Calculated properties

Within DFT-r2SCAN, InTa3B2 [P63/mmc] is found to have an atomic volume of 15 Å3/atom.
Within DFT-r2SCAN, Ti4W2Al3C3 [C2/c] is found to have an atomic volume of 13 Å3/atom.
In2TaCl6 [I4/mmm] was studied in r2SCAN+rVV10, where its atomic volume equals 26 Å3/atom.
Within DFT-r2SCAN, Pt4Lu3 [R-3] is found to have an atomic volume of 19 Å3/atom.
Within DFT-r2SCAN, Ta2V3B6 [Cmmm] is found to have an atomic volume of 10 Å3/atom.
Ir2In9 [P21/c] was studied in DFT-r2SCAN, where its atomic volume equals 22 Å3/atom.
Within DFT-r2SCAN, GaRh2Ba [R-3m] is found to have an atomic volume of 24 Å3/atom.
Within DFT-r2SCAN, Ga3NiLa3 [C2/m] is found to have an atomic volume of 25 Å3/atom.
Bi4CuRh3Sr2 [P-4m2] was studied in r2SCAN+rVV10, where its atomic volume equals 24 Å3/atom.
Zr3CoS6 [R-3] was studied in DFT-r2SCAN, where its atomic volume equals 20 Å3/atom.
Within DFT-r2SCAN, Pd6CuAg [P4/mmm] is found to have an atomic volume of 15 Å3/atom.
Rb3ScPu2Te6 [C2/m] was studied in r2SCAN+rVV10, where its atomic volume equals 37 Å3/atom.
Within DFT-r2SCAN, ZnCu4Ni7 [P-1] is found to have an atomic volume of 11 Å3/atom.
Co4Sn5 [P21/m] was studied in DFT-r2SCAN, where its atomic volume equals 18 Å3/atom.
Within r2SCAN+rVV10, GaSbS [Cmc21] is found to have an atomic volume of 25 Å3/atom.
ZrAgNaS3 [P21/m] was studied in DFT-r2SCAN, where its atomic volume equals 22 Å3/atom.